r²SCAN predicts that Pd5SnSi (P4/mmm) has a volume of 15.7 Å³/atom.
r²SCAN predicts that EuPt2Cd2 (I4/mmm) has an energy of formation of -0.68 eV/atom.
r²SCAN gives Ag2 C2 K1 Na1 O6 (Cm) an energy of formation of -1.36 eV/atom.
r²SCAN+rVV10 predicts that C1 Cl1 La1 N2 (P21/m) has a density of 4.50 g/cm³, an energy above competing phases of -65 meV/atom and a cohesive energy of 6.10 eV/atom.